{"formula": "a-HfO2 with a surface OH coverage of 6.7 per nm²", "case": "reaction O-H* + HfCl4 → O-HfCl3* + HCl at a full inhibitor layer of trimethoxy(propyl)silane (bound by Si(nPr)(OMe)3 + H* → SiC5H13O2* + CH4O; 2.5 per nm²), A = 1.19 nm², P = 10 Pa", "xc": "transition-state theory on optB88-vdW//r2SCAN+rVV10", "remark": "not checked against measurements; from a constrained structure, not a true saddle; one patch of a glass that a learned potential made; the true top may be higher; with estimated vibrations", "log10 of the net rate per site in s⁻¹, ignoring competing reactions (150 °C)": -7.1, "log10 of the net rate per site in s⁻¹, ignoring competing reactions (250 °C)": -5.8, "log10 of the net rate per site in s⁻¹, ignoring competing reactions (350 °C)": -5.1}
{"formula": "bare (110) face of tungsten", "case": "reaction ZrCp(NMe2)3 → Zr(C5H5)(NMe2)2* + NMe2* (ZrCp(NMe2)3 = (cyclopentadienyl)tris(dimethylamido)zirconium), A = 1.13 nm², P = 10 Pa", "xc": "transition-state theory on optB88-vdW//r2SCAN+rVV10", "remark": "r2SCAN+rVV10 missed its lab check on sticking probabilities; crowded by its periodic images; the adsorbed molecule has a nearly broken bond; the product can fall back, so it assumes a further step that takes 1 s; with estimated vibrations", "log10 of the net rate per site in s⁻¹, ignoring competing reactions (150 °C)": 0.4, "log10 of the net rate per site in s⁻¹, ignoring competing reactions (250 °C)": 1.3, "log10 of the net rate per site in s⁻¹, ignoring competing reactions (350 °C)": 0.7, "log10 of the net rate per site in s⁻¹, ignoring competing reactions (450 °C)": 0.3}
{"formula": "a-SiO2 with a surface OH coverage of 4.1 per nm²", "case": "reaction Hthd → thd* + H* (by O-H scission, opening one of the surface's Si-O bonds; Hthd = 2,2,6,6-tetramethyl-3,5-heptanedione (enol)), A = 1.45 nm², P = 10 Pa", "xc": "transition-state theory on HSE06-D3(BJ)//r2SCAN+rVV10", "remark": "r2SCAN+rVV10 missed its lab check on sticking probabilities; one patch of a glass that a learned potential made; the product can fall back, so it assumes a further step that takes 1 s; the slab has a lower form; with estimated vibrations", "log10 of the net rate per site in s⁻¹, ignoring competing reactions (150 °C)": -8.9, "log10 of the net rate per site in s⁻¹, ignoring competing reactions (250 °C)": -9.8, "log10 of the net rate per site in s⁻¹, ignoring competing reactions (350 °C)": -10.7, "log10 of the net rate per site in s⁻¹, ignoring competing reactions (450 °C)": -11.4}
{"formula": "bare (110) face of molybdenum", "case": "reaction Mo(PhEt)2 → Mo(PhEt)* + PhEt* (Mo(PhEt)2 = bis(ethylbenzene)molybdenum) at a full inhibitor layer of butylphosphonic acid (bound by BuPO3H2 → PC4H10O3* + ½ H2; 5.9 per nm²), A = 1.54 nm², P = 10 Pa", "xc": "transition-state theory on rev-vdW-DF2//r2SCAN+rVV10", "remark": "not checked against measurements; a structure isn't fully relaxed; a surface atom is drawn up, over an unknown barrier; from a constrained structure, not a true saddle; its electronic state is in doubt; the final products' energy is unknown; with estimated vibrations", "log10 of the net rate per site in s⁻¹, ignoring competing reactions (150 °C)": -102.9, "log10 of the net rate per site in s⁻¹, ignoring competing reactions (250 °C)": -83.4, "log10 of the net rate per site in s⁻¹, ignoring competing reactions (350 °C)": -70.2}
{"formula": "Ru(0001)-(1×1)-H with H in fcc sites", "case": "reaction BuSH → SBu* + H* (by S-H scission; BuSH = butanethiol), A = 1.01 nm², P = 10 Pa", "xc": "transition-state theory on rev-vdW-DF2//r2SCAN+rVV10", "remark": "this method missed its lab check on sticking probabilities; assumes that the H is carried off", "log10 of the net rate per site in s⁻¹, ignoring competing reactions (150 °C)": -4.7, "log10 of the net rate per site in s⁻¹, ignoring competing reactions (250 °C)": -4.0, "log10 of the net rate per site in s⁻¹, ignoring competing reactions (350 °C)": -3.5, "log10 of the net rate per site in s⁻¹, ignoring competing reactions (450 °C)": -3.1}
{"formula": "a-Si3N4 surface bearing 4.3 NH2 groups and 4.3 NH groups per nm²", "case": "reaction N-[C2H6ClSi]* + Hf(NMe2)4 → N-Hf(NMe2)3* + [C2H6ClSi]NMe2 (Hf(NMe2)4 = tetrakis(dimethylamido)hafnium) at a full inhibitor layer of dichlorodimethylsilane (bound by SiMe2Cl2 + H* → SiC2H6Cl* + HCl; 2.6 per nm²), less one molecule per cell,, A = 1.16 nm², P = 10 Pa", "xc": "transition-state theory on HSE06-D3(BJ)//r2SCAN+rVV10", "remark": "not checked against measurements; a higher saddle may lie on the way; an unconfirmed saddle; its edge-sharing tetrahedra may be unusually reactive; one patch of a glass that a learned potential made; the slab has a lower form; with estimated vibrations", "log10 of the net rate per site in s⁻¹, ignoring competing reactions (150 °C)": -32.6, "log10 of the net rate per site in s⁻¹, ignoring competing reactions (250 °C)": -27.6, "log10 of the net rate per site in s⁻¹, ignoring competing reactions (350 °C)": -24.1}
{"formula": "TiN (100), bare", "case": "reaction TiCl4 → TiCl4* (between the inhibitors) at a full inhibitor layer of acetylacetone (enol) (bound by Hacac → C5H7O2* + ½ H2; 3.4 per nm²), less one molecule per cell,, A = 1.78 nm², P = 10 Pa", "xc": "transition-state theory on rev-vdW-DF2//r2SCAN+rVV10", "remark": "not checked against measurements; from a constrained structure, not a true saddle; the adsorbed precursor is ionized, so this holds only at about one per cell; the product can fall back, so it assumes a further step that takes 1 s; the top may be a constrained point on the way into the layer; with estimated vibrations", "log10 of the net rate per site in s⁻¹, ignoring competing reactions (150 °C)": 3.4, "log10 of the net rate per site in s⁻¹, ignoring competing reactions (250 °C)": 0.3, "log10 of the net rate per site in s⁻¹, ignoring competing reactions (350 °C)": -1.8}
{"formula": "a-Al2O3 with a surface OH coverage of 7.2 per nm²", "case": "reaction [C4H10O3P]* + Ru(tmm)(CO)3 → [C4H10O3P]Ru(tmm)(CO)2* + CO (Ru(tmm)(CO)3 = tricarbonyl(trimethylenemethane)ruthenium) at a full inhibitor layer of butylphosphonic acid (bound by BuPO3H2 + OH* → PC4H10O3* + H2O; 5.4 per nm²), less one molecule per cell,, A = 1.11 nm², P = 10 Pa", "xc": "transition-state theory on optB88-vdW//r2SCAN+rVV10", "remark": "not checked against measurements; one patch of a glass that a learned potential made; the reference layer relaxed to a lower form; the slab has a lower form; with estimated vibrations", "log10 of the net rate per site in s⁻¹, ignoring competing reactions (150 °C)": -11.9, "log10 of the net rate per site in s⁻¹, ignoring competing reactions (250 °C)": -9.8, "log10 of the net rate per site in s⁻¹, ignoring competing reactions (350 °C)": -8.4}